Calculated properties

Within DFT-PBE, Ge$_{\mathrm{Mn}}$ in orthorhombic CaMn$_2$O$_4$ in Fddd (1 out of 8) is found to have a total spin magnetic moment of the cell of 5 Bohr magnetons and a largest local magnetic moment (spin contribution) of 4.346 Bohr magnetons.
Within RPBE, V$_{\mathrm{Al}}^{0}$ (site 3 of 3) in rhombohedral Al$_3$BAs$_4$ in R3m (cell size N$_{atoms}$ = 32) (remark: doubtful) is found to have a total spin magnetic moment of the cell of 0.187 Bohr magnetons and a largest local magnetic moment (spin contribution) of 0.050 Bohr magnetons.
Within r²SCAN+D3(BJ), S$_{\mathrm{Cl}}$ in orthorhombic CsCl in Cmmm (25% S-doped, under -3% (110) epitaxial strain) is found to have a total spin magnetic moment of the cell of 1 Bohr magnetons and a largest local magnetic moment (spin contribution) of 0.462 Bohr magnetons.
Mn substituting for Ga in wurtzite GaN in P63mc (1 in 18) was studied in DFT-PBEsol (remark: doubtful), where its total spin magnetic moment of the cell equals 4 Bohr magnetons.
Within r²SCAN+D3(BJ)-ATM, Si substituting for Al (site 2 of 4) in Al4Se3S in P3m1 (1 in 16) (remark: doubtful) is found to have a total spin magnetic moment of the cell of 0.111 Bohr magnetons and a largest local magnetic moment (spin contribution) of 0.004 Bohr magnetons.
Within DFT-r2SCAN, Bi$_{\mathrm{Zn}}$ in orthorhombic MgZn$_2$Te$_3$ in Imm2 (1 out of 10) is found to have a total spin magnetic moment of the cell of 1 Bohr magnetons and a largest local magnetic moment (spin contribution) of 0.314 Bohr magnetons.
Within DFT (LDA), Al$_{\mathrm{Zn}}$ in wurtzite ZnS (1 out of 18) (remark: doubtful) is found to have a total spin magnetic moment of the cell of 0.003 Bohr magnetons and a largest local magnetic moment (spin contribution) of 0.000 Bohr magnetons.
Sb$_{\mathrm{S}}$ (site 1 of 2) in orthorhombic LiHS in Pmc2$_1$ (1 out of 8) was studied in DFT-PBEsol, where its total spin magnetic moment of the cell equals 1 Bohr magnetons and its largest local magnetic moment (spin contribution) equals 0.286 Bohr magnetons.
Within DFT-PBEsol, Zn substituting for Al (site 2 of 2) in InGaAl2O6 in Cm (1 in 6) (remark: doubtful) is found to have a total spin magnetic moment of the cell of 1 Bohr magnetons.
Co$_{\mathrm{Si}}$ (site 4 of 7) in rhombohedral ordered Sn$_{0.125}$Si$_{0.875}$ in R3m (3.57% Co-doped, under +1% (0001) epitaxial strain) was studied in DFT-PBE (remark: doubtful), where its total spin magnetic moment of the cell equals 0.341 Bohr magnetons and its largest local magnetic moment (spin contribution) equals 0.247 Bohr magnetons.
N$_{\mathrm{O}}$ (site 1 of 2) in tetragonal ordered Hf$_{0.5}$Zr$_{0.5}$SiO$_4$ in I$\bar{4}$ (1 out of 16) was studied in DFT-PBEsol, where its total spin magnetic moment of the cell equals 1 Bohr magnetons.
Ba substituting for Rb in CsCl-type RbI in Pm-3m (1 in 16) was studied in DFT-PBEsol (remark: doubtful), where its total spin magnetic moment of the cell equals 0.249 Bohr magnetons and its largest local magnetic moment (spin contribution) equals 0.078 Bohr magnetons.
Cu$_{\mathrm{Ni}}$ in ZrNiSn half-Heusler (12.5% Cu doping) was studied in rSCAN (remark: doubtful), where its total spin magnetic moment of the cell equals 0.244 Bohr magnetons and its largest local magnetic moment (spin contribution) equals 0.015 Bohr magnetons.
A neutral As vacancy in Cs2NaAsO4 in P21/m (32-atom cell) was studied in DFT-PBEsol, where its total spin magnetic moment of the cell equals 5 Bohr magnetons and its largest local magnetic moment (spin contribution) equals 1.209 Bohr magnetons.
V$_{\mathrm{P}}^{0}$ in trigonal Mg$_2$PCl in P3m1 (cell size N$_{atoms}$ = 36) was studied in DFT-PBE, where its total spin magnetic moment of the cell equals 0.999 Bohr magnetons and its largest local magnetic moment (spin contribution) equals 0.021 Bohr magnetons.
Within PBEsol+D3(BJ), V$_{\mathrm{P}}^{0}$ (next to 4 Al) in trigonal BAl$_3$P$_2$As$_2$ in P3m1 (cell size N$_{atoms}$ = 32) (remark: doubtful: the moment doesn't fit the electron count, so bands are partly filled on this k-mesh) is found to have a total spin magnetic moment of the cell of 0.777 Bohr magnetons and a largest local magnetic moment (spin contribution) of 0.045 Bohr magnetons.
As$_{\mathrm{Cd}}^{0}$ in monoclinic ordered CdSnAs$_{0.5}$P$_{1.5}$ in C2 (cell size N$_{atoms}$ = 32) was studied in AM05 (remark: doubtful), where its total spin magnetic moment of the cell equals 0.001 Bohr magnetons and its largest local magnetic moment (spin contribution) equals 0.000 Bohr magnetons.
A neutral F vacancy (next to 1 Mn and 2 Ni) in MnNiF4 in Cmmm (24-atom cell) was studied in DFT-PBEsol, where its total spin magnetic moment of the cell equals 13 Bohr magnetons and its largest local magnetic moment (spin contribution) equals 4.454 Bohr magnetons.
Within DFT-PBE, a neutral N vacancy (site 1 of 8) in GeSi5N8 in Pm (28-atom cell) is found to have a total spin magnetic moment of the cell of 0.984 Bohr magnetons and a largest local magnetic moment (spin contribution) of 0.213 Bohr magnetons.
Au$_{\mathrm{Mg}}$ in trigonal ordered Hg$_{0.5}$Mg$_{0.5}$Se in P3m1 (1 out of 9) was studied in WC (remark: doubtful), where its total spin magnetic moment of the cell equals 0.477 Bohr magnetons and its largest local magnetic moment (spin contribution) equals 0.094 Bohr magnetons.
Within DFT-PBEsol, Hg substituting for In (site 2 of 2) in In2Ga3P5 in R3m (25% Hg) (remark: doubtful: the moment doesn't fit the electron count, so bands are partly filled on this k-mesh) is found to have a total spin magnetic moment of the cell of 0.504 Bohr magnetons and a largest local magnetic moment (spin contribution) of 0.211 Bohr magnetons.
Within LDA+U, Mn$_{\mathrm{i}}^{0}$ in monoclinic Mn$_2$V$_2$O$_7$ in C2/m (cell size N$_{atoms}$ = 33) is found to have a total spin magnetic moment of the cell of 37 Bohr magnetons and a largest local magnetic moment (spin contribution) of 4.464 Bohr magnetons.
Si$_{\mathrm{P}}$ in zinc-blende BP (1 out of 27) was studied in DFT-PBEsol (remark: doubtful: the moment doesn't fit the electron count, so bands are partly filled on this k-mesh), where its total spin magnetic moment of the cell equals 0.754 Bohr magnetons and its largest local magnetic moment (spin contribution) equals 0.024 Bohr magnetons.
N$_{\mathrm{O}}$ (site 1 of 3) in B-Ta$_2$O$_5$ (5% N doping) was studied in DFT (LDA), where its total spin magnetic moment of the cell equals 1 Bohr magnetons and its largest local magnetic moment (spin contribution) equals 0.631 Bohr magnetons.